Computed values

r2SCAN run on AgCuLa2O2Te2 (P-4m2) finished: largest longitudinal piezoelectric stress constant = 0.62 C m⁻², magnitude of the hydrostatic piezoelectric strain constant = 0.0 pC/N, (k_t²)_max = 2.0 %
r2SCAN+rVV10 and r2SCAN run on LaRhTe (F-43m) finished: largest longitudinal piezoelectric stress constant = 0.17 C m⁻², effective d33 along the optimum direction = 3.6 pC/N, maximum shear piezoelectric charge constant = 6.2 pC/N, magnitude of the hydrostatic piezoelectric strain constant = 0.0 pC/N, largest longitudinal open-circuit electric field per unit uniaxial stress = 18.1 mV m/N, (k_t²)_max = 0.1 %
r2SCAN+rVV10 and r2SCAN run on Cd7HgTe8 (F-43m) finished: largest longitudinal piezoelectric stress constant = 0.11 C m⁻², effective d33 along the optimum direction = 2.7 pC/N, maximum shear piezoelectric charge constant = 4.7 pC/N, magnitude of the hydrostatic piezoelectric strain constant = 0.0 pC/N, largest longitudinal open-circuit electric field per unit uniaxial stress = 26.3 mV m/N, (k_t²)_max = 0.2 %
r2SCAN+U and HSE06 run on YCrO4 (yttrium chromate(V)) (I4122) finished: largest longitudinal piezoelectric stress constant = 0.00 C m⁻², effective d33 along the optimum direction = 0.0 pC/N, maximum shear piezoelectric charge constant = 2.7 pC/N, magnitude of the hydrostatic piezoelectric strain constant = 0.0 pC/N, largest longitudinal open-circuit electric field per unit uniaxial stress = 0.0 mV m/N, (k_t²)_max = 0.0 %